First-principles data

Calculations on a carbon substitutional on nitrogen (next to 6 Hf) in Hf₂ZrTi₂N₅ in R-3m, no. 166 (20% C) with DFT-PBEsol yield a lattice parameter a of 3.138 Å, a c-axis lattice parameter of 38.07 Å, an avg. dopant–NN distance (6 neighbors) of 2.245 Å and a per-atom volume change ΔV/V_0 of 1.639 %. When undoped GaS (P63/mmc) is measured, the band gap is 2.5 eV. Calculations on a mercury substitutional on gallium in 2H-gallium(II) sulfide (6.25% Hg) with rev-vdW-DF2 (remark: doubtful: the moment doesn't fit the electron count, so bands are partly filled on this k-mesh) yield a computed largest energy gap near the Fermi level of 1.080 eV and a computed energy of the lowest unoccupied state relative to the highest occupied state of 0.000 eV. Calculations on a mercury substitutional on lithium in lithium phosphate (Li₃PO₄) in P-43n, no. 218 (1 in 12) with RPBE yield a total magnetic moment per cell of 0.990 μ_B and a largest local spin magnetic moment μ_spin of 0.240 μ_B. Calculations on a neutral Ge-on-Si antisite (site 2 of 3) in GeSi7 in R3 (32-atom cell) with GFN1-xTB (tight binding) yield a DOS within ~0.4 eV of E_F of 0.228 states/eV per atom. With DFT (LDA), we obtain for Cd₄ZnS₃Se₂ in Imm2, no. 44 (remark: without LO-TO splitting) a highest optical phonon frequency at Γ of 320 cm-1. Calculations on CoNiP₂ in Pmma, no. 51 with PET-OMat-S (machine-learned potential) yield a G_H of 71.53 GPa, a Hill Young's modulus E_H of 189.0 GPa, a highest zone-center phonon frequency of the computed cell of 383.5 cm-1, a Poisson's ratio (Voigt–Reuss–Hill average) of 0.321, an isotropic aggregate V_P of 6.667 km/s and a speed of sound (shear waves, polycrystal) of 3.422 km/s. With DFT-PBEsol, we obtain for the (010) surface of MgZn2O3 in Imm2 (9.7 Å film) a nearest-neighbor distance averaged over all atoms of 1.923 Å, a vertical distance between the film's topmost and bottommost nuclei of 8.011 Å and a smallest interatomic separation of 1.853 Å. Calculations on orthorhombic arsenic with rSCAN yield a DOS within ~0.4 eV of E_F of 0.084 states/eV per atom.